Simulation summary

sillenite Bi12TiO20, gap: HSE06, wavelength: 633, thickness: 500 | r²SCAN with spin-orbit coupling, by independent particles and with the shift to HSE06's gap | polarization-dependent absorption edge shift including spin-orbit effects 0.00 eV | absorption coefficient α at λ = 633 nm (SOC included) 0 per μm | upper limit of solar power conversion efficiency (PCE) for a 500 nm film with SOC included 1.1 % | ε∞ (IPA+SOC) 5.68 | Vd (with SOC) 14.9